DFT results

AlN, layered hexagonal, buckling suppressed by constraint, cation-site dopants Li (12.5%) and V (12.5%), fully relaxed, single Al36Li6V6N48 SQS by r²SCAN+rVV10 -> Q_Bader(Al), mean 2.52 e, Q_Bader(V), mean 1.99 e, Q_Bader(Li), mean 0.87 e, Q_Bader(N), mean -2.25 e
layered hexagonal (held flat) AlN with Ga on 8.33% of the cation sites and La on 8.33% of the cation sites, stress-free, one quasi-random Al40Ga4La4N48 cell by r²SCAN+rVV10 -> Q_Bader(Al), mean 2.51 e, Q_Bader(Ga), mean 1.69 e, Q_Bader(La), mean 1.77 e, Q_Bader(N), mean -2.38 e
oxygen-deficient antipolar Pbca Hf0.5Zr0.5O2 with cation fractions of 3.12% Al and 3.12% Gd compensated by vacancies at 1.56% of the oxygen positions, fully relaxed, single Hf15Zr15AlGdO63 SQS by r²SCAN+rVV10 -> Q_Bader(Al), mean 2.59 e, Q_Bader(Hf), mean 2.73 e, Q_Bader(Zr), mean 2.68 e, Q_Bader(Gd), mean 2.21 e, Q_Bader(O), mean -1.36 e